DFT results

Q: What does r2SCAN+SOC give for orthorhombic CoNi₃Ge₂Si₂ (No. 38)?
A: The density of states within about 0.4 eV of the Fermi level is 0.235 states/eV per atom.

Task: estimate the HSE12s result for a (110)-oriented monoclinic Ag₂Cu₃F₈ surface (No. 12) (15.3 Å thick film) (remark: doubtful: the cells may differ in a second way, such as a distortion that only some of them made, so their differences needn't come from the stated change).
Answer: ionization potential 8.31 eV

Q: What does DFT (LDA) give for a (110)-oriented tetragonal V₅Cr₄ surface (No. 139) (12.3 Å thick film) (remark: doubtful: it includes the strain energy of another functional's geometry)?
A: The surface energy is 3.22 J/m2.

Task: estimate the DFT (PBEsol) result for a (001)-oriented monoclinic AmI₂ surface (No. 14) (11.4 Å thick film).
Answer: magnetic moment 2.33 μB/atom